CsRbNa2SeS [Imm2]; HSE; mixing energy relative to CsRbNa2S2 and CsRbNa2Se2 in the P4mm structure: 3.677 meV atom⁻¹